Within LAK on r²SCAN geometries, an In atom (bonded to 5 O; to 6 O without the defect; 1.89 Å from the defect) at an O vacancy (charge 0; the missing O was bonded to 2 In and 1 Zn; nearest metals Zn at 1.6 Å, In at 1.9 Å, In at 1.9 Å, Ga at 3.3 Å and Zn at 3.6 Å) in amorphous InGaZnO4 (cooled at 3 K/ps) (remark: such values missed their lab check, which had only other elements; a learned potential made the glass) is found to have a ¹¹⁵In nuclear quadrupole coupling constant (C_Q) of 141 MHz. Within LAK on r²SCAN geometries, an In atom (bonded to 6 O; 3.74 Å from the defect) at interstitial H (charge -1; as H on metal; nearest metals In at 1.9 Å, In at 2.3 Å, In at 2.9 Å, Ga at 3.1 Å and Ga at 3.4 Å) in a-In–Ga–Zn–O with cation ratio In:Ga:Zn = 10:1:1 (remark: such values missed their lab check, which had only other elements; a learned potential made the glass; usually not the lowest form at this charge) is found to have a ¹¹⁵In nuclear quadrupole coupling constant (C_Q) of 198 MHz.